Simulation summary

Compound & Symmetry & Functional & Remark & Result \\
\hline
tetragonal YAgGa$_{2}$Al & I$\bar{4}$m2, no. 119 & DFT (r2SCAN) & - & CIELAB lightness L* 78; CIELAB a* 0.00; b* value 0.00; C* 0.00 \\
monoclinic Tl$_{2}$Cu$_{2}$NpS$_{4}$ & C2/m, no. 12 & DFT (r2SCAN) & - & calculated band gap 0.5 eV \\
monoclinic NbV$_{2}$Te$_{6}$ & C2/m, no. 12 & r2SCAN+rVV10 & - & formation enthalpy -0.5 eV/atom \\
tetragonal Zn$_{3}$BeSe$_{4}$ & I$\bar{4}$2m, no. 121 & DFT (r2SCAN) & - & electron density-of-states effective mass 0.16 m_e; electron effective density of states (Nc) at room temperature 1.7e+18 cm⁻³; spacing of the two lowest CBs 0.73 eV; effective mass of holes 0.65 m_e; density of states effective mass of holes 1.5 m_e; valence band effective density of states N$_{v}$ at room temperature 4.6e+19 cm⁻³ \\
triclinic SnN$_{2}$F$_{4}$ & P$\bar{1}$, no. 2 & r2SCAN+rVV10 & - & average Bader volume of Sn 9.9 Å3; average Bader volume of N 17.4 Å3; average Bader volume of F 14.8 Å3 \\
monoclinic Pr(OH)$_{2}$Cl & P2$_{1}$/m, no. 11 & hybrid DFT (HSE06) & 4f levels left out & calculated smallest direct band-gap energy E$_{g}$,dir 6.45 eV \\
FrKMnBr4 & P21/m & hybrid DFT (HSE06) & - & maximum magnitude of the atomic-sphere moment μ(Mn) 4.38 Bohr magnetons \\
orthorhombic NiPt$_{4}$Ga & Cmmm, no. 65 & DFT (r2SCAN) & - & abs(m$_{spin}$) on Ni (SOC) 0.87 Bohr magnetons; net spin moment with SOC 1.24 μB per formula unit \\
rhombohedral LaAc$_{3}$Al$_{4}$O$_{12}$ & R$\bar{3}$m, no. 166 & DFT (r2SCAN) & - & La 5d orbital occupancy per atom 1.1; occupied La 5d band center relative to the valence band maximum -2.47 eV; La 4f orbital occupancy per atom 0.2; occupied La 4f band center relative to the valence band maximum -1.52 eV; Al 3p orbital occupancy per atom 0.6; occupied Al 3p band center relative to the valence band maximum -3.82 eV \\
monoclinic Ba$_{2}$Cu$_{2}$NpS$_{5}$ & C2/m, no. 12 & DFT (r2SCAN) & - & formation enthalpy -1.7 eV/atom \\
TaNb4V & P-3m1 & DFT (r2SCAN) & - & hyperbolic bandwidth 0.00 eV; average imaginary part of the interband relative permittivity (800–2500 nm) 63 \\
monoclinic C$_{3}$H$_{8}$NO$_{6}$PZn & P2$_{1}$/c, no. 14 & r2SCAN+rVV10 & - & average Bader volume of N 11.5 Å3; average Bader volume of H 4.3 Å3; average Bader volume of Zn 10.7 Å3; average Bader volume of C 7.0 Å3; average Bader volume of P 2.8 Å3; average Bader volume of O 16.2 Å3 \\